Calculations on Al2Co2Ti (I4/mmm) (pressure: 4 GPa) with HSE06 (remark: doubtful: it relaxed to a cell whose proportions differ from the given one's by over 8%; without LO-TO splitting) yield a highest phonon wavenumber at q = 0 (without LO–TO splitting) of 325 cm-1.